β-Si3N4(0001) surface with 6.0 NH2 groups and 6.0 NH groups per nm², etch step (*N)SiF3 + SF4(g) → *N(SF3) + SiF4(g) (SF4 breaking the last Si-N back bond; once the site has reacted with 2 HF; the site also has a dative bond), 1.50 nm² surface cell / RPBE//r2SCAN+rVV10 (remark: not checked against measurements; a better way to the gas may need less; other bonds change too; the reference surface relaxed to a lower form) / desorption energy of the gas-phase product: -0.28 eV
GaF3(01-12) with one added GaF3 unit, ligand transfer F* + SiCl4 → Cl* + SiFCl3, which hands Cl to the added Ga atom (originally bonded to 6 F), 2.01 nm² surface cell / HSE06-D3(BJ)//r2SCAN+rVV10 (remark: not checked against measurements; includes a rearrangement after desorption; the product has a lower form) / desorption energy (E_des) of the gas-phase product: -0.31 eV